DFT results

1. GeSSe, As substituting for Se in a sheet, 1 in 12: DFT-PBE lattice constant a 3.507 Å, height between the outermost atoms 3.191 Å, mean distance from the doped site to its 3 nearest neighbours 2.595 Å, change in area per atom -1.584 %
2. aluminum arsenide: RPBE (remark: doubtful: it includes the strain energy of another functional's geometry) formation energy -0.47 eV/atom; vs expt.: formation enthalpy = -116.32 kJ/mol (298.15 K)